DFT results

compound	symmetry	system	theory	result	lab value
Lu2ZrO5 (001) surface	Cmcm, no. 63	thickness t = 10.7 Å	HISS+SOC	calculated Eg (direct) 5.225 eV	-
GaAl3P2Sb2	Cm	-	r2SCAN+D3(BJ)	calculated Eg (direct) 1.023 eV	-
RbNaCdO2	-	film with its surfaces parallel to the (001) planes, approximately 7 Å thick, indexed in the ordered unit cell, with Tl on the outermost Rb sites	HISS	calculated Eg (direct) 3.244 eV	-
RbInPo (001) surface	Cmcm, no. 63	thickness t = 8.3 Å	MS0	calculated Eg (direct) 1.011 eV	-
B2NAs	C2, no. 5	atomically thin sheet, 2-layer slab	HSE06@PBE	calculated Eg (direct) 2.454 eV	-
YScInN3 (010) surface	Pmmn, no. 59	thickness t = 4.7 Å	HSE06	calculated Eg (direct) 2.566 eV	-
CsBi2F7	-	(100) film, about 7 Å thick (on the ordered crystal's own axes), with H for the outermost F	HSE06	calculated Eg (direct) 4.896 eV	-
LiBiF4	I41/a	(101) surface, 4.8 Å film	r2SCAN+D4	calculated Eg (direct) 5.764 eV	-
Ba2PN3 (001) surface	P-1, no. 2	thickness t = 12.5 Å	HSE06	calculated Eg (direct) 2.888 eV	-
BiSbTe3	Pmn21, no. 31	-	HISS	calculated Eg (direct) 1.156 eV; reciprocal of the direction-averaged inverse hole effective mass 0.425 mₑ	BiSbTe3 (R-3m): hole mass 0.14 m_e (single crystal, cyclotron mass, field normal to sample surface, p-type metallic sample, Shubnikov-de Haas oscillations)
WMoS3Se	Cm, no. 8	atomically thin sheet, 3-layer slab	HSE06+D3(BJ)	calculated Eg (direct) 1.175 eV	-
Cs2Rb2HgBi2 (11-20) surface	R-3m, no. 166	thickness t = 12.7 Å	r2SCAN	calculated Eg (direct) 0.710 eV	-